Calculated properties

Ba3 Co1 Mn2 O9 (R3m, rhombohedral), neutral Ba-site vacancy (site 1 of 3), 30-atom cell, from the pure elements by GAM (remark: doubtful: it includes the strain energy of another functional's geometry) → formation enthalpy 7.1 eV
F6 Hg2 O1 Zn2 (Fd-3m, cubic), neutral Ar interstitial, 44-atom cell, from the pure elements by r2SCAN+D4 → formation enthalpy 3.6 eV
As1 Hf1 P1 Zr1 (P-3m1, trigonal), neutral Hf-site vacancy, 32-atom cell, from the pure elements by PET-OMAD-S (machine-learned potential) → formation enthalpy 3.4 eV
YScAlInN4 (P2/m), neutral Y-on-Sc antisite, 32-atom cell, from the pure elements by r²SCAN → formation enthalpy 0.9 eV
Be2 Hg2 S1 Te3 (Pmm2, orthorhombic), neutral S antisite on the Te site (next to 2 Be), 32-atom cell, from the pure elements by MACE-MPA-0 (machine-learned potential) → formation enthalpy -0.4 eV
Ga2AlPAs2 (P3m1), neutral Al vacancy (next to 1 As and 3 P), 48-atom cell, from the pure elements by LDA (remark: doubtful: it includes the strain energy of another functional's geometry) → formation enthalpy 4.5 eV
Fe2Ni7 (P-31m), neutral Ni vacancy (next to 6 Fe and 6 Ni), 27-atom cell, Ni-rich by PET-OMat-S (machine-learned potential) → formation enthalpy 1.7 eV
As3 Ga6 N2 P1 (P1, triclinic), neutral Ga-site vacancy (site 5 of 6), 24-atom cell, from the pure elements by GGA-PBEsol → formation enthalpy 2.5 eV